Calculated properties

crystal	system	functional	remark	forward barrier E<sub>a</sub>,fwd, referenced to the adsorbed reactant [eV]	E<sub>TS</sub> − E(gas-phase reactant) [eV]
reaction Si2Cl6* → 2 SiCl3* on Si-terminated C54-TiSi2(111) precovered with 3.3 (Cp) per nm²	A = 1.82 nm²	rev-vdW-DF2	this method missed its lab check on clean surfaces' barriers; only an estimate, as no saddle converged	2.25	1.69